Computed values

formula & space group & system & method & remark & result \\
\hline
Al₄Sb₃As & P-43m & substitutional Cr on the Al site, atomically ordered alloy & DFT-HSE06 & this method missed its lab check on levels & ZPL energy for electron capture by the 0 charge state 0.72 eV; reorganization energy for electron capture by the q = 0 defect 0.11 eV; average phonon energy for electron capture in charge state 0 31 meV; Huang–Rhys factor (lower bound) for electron capture in the 0 charge state 3.7; classical electron capture barrier for charge state 0 0.83 eV; luminescence peak if a centre of charge 0 captures an electron radiatively 0.61 eV \\
2H-MoSe₂ & - & Ti in an interstitial position & r2SCAN+rVV10 with HSE06 band edges & a lower state may be missing & ZPL energy for hole capture by the +1 charge state 0.94 eV; reorganisation energy λ for hole capture by a centre of charge +1 0.07 eV; 300 K emission peak width (FWHM) for capture of a VBM hole by the +1 charge state 0.14 eV \\
luzonite-type Ga₃AlAs₄ & - & substitutional Sr on the Al site, atomically ordered alloy & DFT-HSE06 & a lower state may be missing; not checked against measurements & ZPL energy for electron capture by the 0 charge state 1.23 eV; reorganization energy for electron capture by the q = 0 defect 0.12 eV; average phonon energy for electron capture in charge state 0 22 meV; classical electron capture barrier for charge state 0 2.53 eV; luminescence peak if a centre of charge 0 captures an electron radiatively 1.11 eV; emission linewidth at 300 K for electron capture by the 0 charge state 0.19 eV \\
GaAl7N8 & Cm & interstitial Pt, an ordered alloy & DD-RSH-CAM & a lower state may be missing; not converged with the cell's size; this method missed its lab check on levels & ZPL energy for electron capture by the +1 charge state 3.73 eV; reorganization energy for electron capture by the q = +1 defect 1.24 eV; luminescence peak if a centre of charge +1 captures an electron radiatively 2.49 eV; emission linewidth at 300 K for electron capture by the +1 charge state 0.70 eV \\
MgZnO₂ & Pmc2₁ & Cu in an interstitial position, atomically ordered alloy & DD-RSH-CAM & a lower state may be missing; this method missed its lab check on levels & ZPL energy for hole capture by the +1 charge state 3.32 eV; reorganisation energy λ for hole capture by a centre of charge +1 1.66 eV; vertical emission energy for radiative hole capture by the +1 state 1.66 eV; 300 K emission peak width (FWHM) for capture of a VBM hole by the +1 charge state 0.76 eV \\
zinc-blende BP & F-43m & substitutional Ag on the B site & DFT-HSE06 & - & ZPL energy for hole capture by the -1 charge state 1.06 eV; reorganisation energy λ for hole capture by a centre of charge -1 0.10 eV; average phonon energy for hole capture in charge state -1 81 meV; lower bound on the Huang–Rhys factor S for hole capture in charge state -1 1.3; crossing-point barrier for nonradiative multiphonon hole capture by the center in charge state -1 2.20 eV; vertical emission energy for radiative hole capture by the -1 state 0.95 eV \\
paratellurite (TeO₂) & - & substitutional Ag on the Te site & DFT-HSE06 & - & ZPL energy for electron capture by the -2 charge state 2.28 eV; reorganization energy for electron capture by the q = -2 defect 1.15 eV; average phonon energy for electron capture in charge state -2 54 meV; classical electron capture barrier for charge state -2 0.28 eV; luminescence peak if a centre of charge -2 captures an electron radiatively 1.13 eV; emission linewidth at 300 K for electron capture by the -2 charge state 0.66 eV \\
InAl₃As₄ & P-43m & C in an interstitial position, atomically ordered alloy & DFT-HSE06 & a lower state may be missing; this method missed its lab check on levels & ZPL energy for electron capture by the +1 charge state 1.27 eV; reorganization energy for electron capture by the q = +1 defect 0.46 eV; luminescence peak if a centre of charge +1 captures an electron radiatively 0.80 eV; emission linewidth at 300 K for electron capture by the +1 charge state 0.38 eV \\
cubic SrTiO3 & Pm-3m & interstitial Au & r2SCAN with HSE06 band edges & a lower state may be missing & ZPL energy for hole capture by the +1 charge state 1.85 eV; reorganisation energy λ for hole capture by a centre of charge +1 1.15 eV; crossing-point barrier for nonradiative multiphonon hole capture by the center in charge state +1 0.10 eV \\
sphalerite (ZnS) & - & substitutional Cr on the Zn site & r2SCAN with HSE06 band edges & this method missed its lab check on levels & ZPL energy for electron capture by the +1 charge state 2.17 eV; reorganization energy for electron capture by the q = +1 defect 0.41 eV; average phonon energy for electron capture in charge state +1 35 meV; Huang–Rhys factor (lower bound) for electron capture in the +1 charge state 11.8; classical electron capture barrier for charge state +1 1.86 eV; emission linewidth at 300 K for electron capture by the +1 charge state 0.37 eV \\
cubic Sc2O3 & Ia-3 & Ce on Sc's site, on the 8a site with 6 O neighbours at a mean 2.12 Å & r2SCAN with HSE06 band edges & not checked against measurements & ZPL energy for hole capture by the 0 charge state 3.53 eV; reorganisation energy λ for hole capture by a centre of charge 0 0.88 eV; average phonon energy for hole capture in charge state 0 72 meV; lower bound on the Huang–Rhys factor S for hole capture in charge state 0 12.2; crossing-point barrier for nonradiative multiphonon hole capture by the center in charge state 0 2.01 eV; 300 K emission peak width (FWHM) for capture of a VBM hole by the 0 charge state 0.63 eV \\
MgZn₃Se₄ & P-43m & substitutional Fe on the Zn site, atomically ordered alloy & DD-RSH-CAM & this method missed its lab check on levels & ZPL energy for electron capture by the +1 charge state 2.62 eV; reorganization energy for electron capture by the q = +1 defect 0.34 eV; average phonon energy for electron capture in charge state +1 28 meV; Huang–Rhys factor (lower bound) for electron capture in the +1 charge state 11.9; classical electron capture barrier for charge state +1 3.87 eV; luminescence peak if a centre of charge +1 captures an electron radiatively 2.28 eV \\
GaAlSb₂ & P-4m2 & substitutional Pt on the Ga site, atomically ordered alloy & r2SCAN+rVV10 with HSE06 band edges & a lower state may be missing & ZPL energy for hole capture by the -1 charge state 0.58 eV; reorganisation energy λ for hole capture by a centre of charge -1 0.09 eV; average phonon energy for hole capture in charge state -1 20 meV; lower bound on the Huang–Rhys factor S for hole capture in charge state -1 4.7; crossing-point barrier for nonradiative multiphonon hole capture by the center in charge state -1 0.63 eV; 300 K emission peak width (FWHM) for capture of a VBM hole by the -1 charge state 0.17 eV \\
Zn₄SeS₃ & P-43m & N in an interstitial position, atomically ordered alloy & DD-RSH-CAM & a lower state may be missing; this method missed its lab check on levels & ZPL energy for electron capture by the +1 charge state 2.34 eV; reorganization energy for electron capture by the q = +1 defect 0.74 eV; average phonon energy for electron capture in charge state +1 72 meV; classical electron capture barrier for charge state +1 0.86 eV; luminescence peak if a centre of charge +1 captures an electron radiatively 1.59 eV; emission linewidth at 300 K for electron capture by the +1 charge state 0.58 eV \\
ferroelectric LiNbO3 & R3c & Fe on Li's site & DFT-HSE06 & this method missed its lab check on levels & ZPL energy for hole capture by the +1 charge state 3.18 eV; reorganisation energy λ for hole capture by a centre of charge +1 1.03 eV; average phonon energy for hole capture in charge state +1 74 meV; lower bound on the Huang–Rhys factor S for hole capture in charge state +1 14.0; crossing-point barrier for nonradiative multiphonon hole capture by the center in charge state +1 1.12 eV; vertical emission energy for radiative hole capture by the +1 state 2.15 eV \\
HfZrO₄ & Cmmm & substitutional Be on the Zr site & r2SCAN with HSE06 band edges & - & ZPL energy for electron capture by the +2 charge state 4.00 eV; reorganization energy for electron capture by the q = +2 defect 3.13 eV; average phonon energy for electron capture in charge state +2 48 meV; Huang–Rhys factor (lower bound) for electron capture in the +2 charge state 65.1; classical electron capture barrier for charge state +2 0.06 eV \\
HfSiO4 & I41/amd & vanadium (V, which isn't a vacancy) on Hf's site & DFT-HSE06 & this method missed its lab check on levels & ZPL energy for electron capture by the 0 charge state 4.70 eV; reorganization energy for electron capture by the q = 0 defect 1.34 eV; average phonon energy for electron capture in charge state 0 71 meV; Huang–Rhys factor (lower bound) for electron capture in the 0 charge state 18.8; classical electron capture barrier for charge state 0 2.11 eV; luminescence peak if a centre of charge 0 captures an electron radiatively 3.36 eV \\
C & Fd-3m & Ag in an interstitial position & r2SCAN with HSE06 band edges & a lower state may be missing; not converged with the cell's size & ZPL energy for hole capture by the -1 charge state 2.97 eV; reorganisation energy λ for hole capture by a centre of charge -1 0.18 eV; average phonon energy for hole capture in charge state -1 77 meV; lower bound on the Huang–Rhys factor S for hole capture in charge state -1 2.4; crossing-point barrier for nonradiative multiphonon hole capture by the center in charge state -1 10.59 eV; 300 K emission peak width (FWHM) for capture of a VBM hole by the -1 charge state 0.30 eV \\
MgZn₇Se₈ & F-43m & substitutional Cr on the Mg site, atomically ordered alloy & r2SCAN with HSE06 band edges & this method missed its lab check on levels & ZPL energy for electron capture by the +1 charge state 1.55 eV; reorganization energy for electron capture by the q = +1 defect 0.26 eV; average phonon energy for electron capture in charge state +1 24 meV; Huang–Rhys factor (lower bound) for electron capture in the +1 charge state 11.0; classical electron capture barrier for charge state +1 1.57 eV; emission linewidth at 300 K for electron capture by the +1 charge state 0.28 eV \\
Mg₃CdTe₄ & P-43m & substitutional Pb on the Mg site, atomically ordered alloy & DD-RSH-CAM & - & ZPL energy for electron capture by the +1 charge state 2.21 eV; reorganization energy for electron capture by the q = +1 defect 0.28 eV; average phonon energy for electron capture in charge state +1 21 meV; Huang–Rhys factor (lower bound) for electron capture in the +1 charge state 13.7; classical electron capture barrier for charge state +1 3.28 eV; luminescence peak if a centre of charge +1 captures an electron radiatively 1.93 eV \\
GaAl3P4 & P-43m & K on Ga's site, an ordered alloy & DD-RSH-CAM & - & ZPL energy for electron capture by the 0 charge state 1.38 eV; reorganization energy for electron capture by the q = 0 defect 0.22 eV; average phonon energy for electron capture in charge state 0 28 meV; classical electron capture barrier for charge state 0 1.54 eV; luminescence peak if a centre of charge 0 captures an electron radiatively 1.16 eV; emission linewidth at 300 K for electron capture by the 0 charge state 0.26 eV \\
alpha-AlF3 & R-3c & Se on F's site & DD-RSH-CAM & this method missed its lab check on levels & ZPL energy for hole capture by the -1 charge state 10.06 eV; reorganisation energy λ for hole capture by a centre of charge -1 1.52 eV; average phonon energy for hole capture in charge state -1 71 meV; lower bound on the Huang–Rhys factor S for hole capture in charge state -1 21.5; crossing-point barrier for nonradiative multiphonon hole capture by the center in charge state -1 11.98 eV; vertical emission energy for radiative hole capture by the -1 state 8.54 eV \\
1T-HfS₂ & - & substitutional Ni on the Hf site & DD-RSH-CAM & a charge may not be stable; this method missed its lab check on levels & ZPL energy for electron capture by the -1 charge state 1.68 eV; reorganization energy for electron capture by the q = -1 defect 0.40 eV; average phonon energy for electron capture in charge state -1 26 meV; Huang–Rhys factor (lower bound) for electron capture in the -1 charge state 15.5; classical electron capture barrier for charge state -1 1.02 eV; luminescence peak if a centre of charge -1 captures an electron radiatively 1.28 eV \\
CuAu-ordered GaAlAs₂ & P-4m2 & Co in an interstitial position, atomically ordered alloy & DD-RSH-CAM & a lower state may be missing; this method missed its lab check on levels & ZPL energy for electron capture by the +2 charge state 1.58 eV; reorganization energy for electron capture by the q = +2 defect 0.55 eV; luminescence peak if a centre of charge +2 captures an electron radiatively 1.03 eV; emission linewidth at 300 K for electron capture by the +2 charge state 0.40 eV \\